Task: estimate the r²SCAN result for hexagonal In₃N in P6₃/m.
Answer: magnetic moment per atom 0.00 μB/atom

Task: estimate the r²SCAN result for tetragonal LaVMn₂ in P4/nmm.
Answer: magnetic moment per atom 0.10 μB/atom

Task: estimate the r2SCAN+rVV10 result for monoclinic Ti₄Te₅ in C2/m (remark: the magnetic order is undecided).
Answer: magnetic moment per atom 0.44 μB/atom

Q: What does HSE06 give for ReBO4 in I41/amd?
A: The magnetic moment per atom is 0.00 μB/atom.